First-principles data

r2SCAN+rVV10 gives CH2 adsorbed on bare RuAl(110) (coverage 1.00 per nm², intact) (remark: this method missed its lab check) an adsorption energy (negative if bound) of -4.38 eV. PBE0-D3(BJ)//ωB97X-D3(BJ) predicts that the gas-phase EI fragmentation NbCl5(PH3) + e⁻ → [NbCl4(PH3)]⁺ + Cl + 2e⁻ (remark: not checked against measurements) has a thermochemical threshold energy at 0 K of 10.31 eV.